Simulation summary

At the rev-vdW-DF2 level, SrTl2O2 (R-3m) (remark: doubtful: it relaxed to a cell whose proportions differ from the given one's by over 8%) shows a bulk modulus of 36 GPa.
At the SevenNet-0+D3(BJ) (machine-learned potential) level, RhSeI (P2_1/m) (remark: doubtful: it relaxed to a cell whose proportions differ from the given one's by over 8%) shows a bulk modulus of 21 GPa.
According to MACE-MPA-0 (machine-learned potential), ordered Na0.25Li0.75H3Si2O6 (P1) has a bulk modulus of 34 GPa.
According to r2SCAN, CaScMg4Cu4 (P-1) has a bulk modulus of 56 GPa.
At the SevenNet-0 (machine-learned potential) level, U2CoPtSn (Pmc2_1) (remark: doubtful: it relaxed to a cell whose proportions differ from the given one's by over 8%) shows a bulk modulus of 127 GPa.
According to MACE-MPA-0 (machine-learned potential), ordered SrPbSi0.25Ge0.75 (Pm) has a bulk modulus of 37 GPa.
According to PET-MAD-S 1.6 (machine-learned potential), Sc4P3S (Cmmm) has a bulk modulus of 93 GPa.
According to MEAM (force field), Pt3Cu4 (I4/mmm) has a bulk modulus of 178 GPa.
At the SevenNet-l3i5 (machine-learned potential) level, ordered Ba0.5Ca0.5PtGa (P-3m1) shows a bulk modulus of 57 GPa.
At the r2SCAN level, CaLa2Zn3 (P4/mmm) shows a bulk modulus of 43 GPa.
According to rev-vdW-DF2, ordered In0.75Ga0.25Te0.25Se0.5S0.25 (Pm) has a bulk modulus of 25 GPa.
At the HSE06 level, niobium pentoxide (C2/m) shows a bulk modulus of 67 GPa.
At the PBEsol level, La5P4S (I4/mmm) shows a bulk modulus of 81 GPa.
According to PBEsol, Sc6RuIr4 (Immm) has a bulk modulus of 147 GPa.
At the LDA level, Fe5CoRh2 (I4/mmm) shows a bulk modulus of 231 GPa.
At the PET-OMAD-S+D3(BJ) (machine-learned potential) level, HfPt2S6 (R-3) (remark: doubtful: it relaxed to a cell whose proportions differ from the given one's by over 8%) shows a bulk modulus of 52 GPa.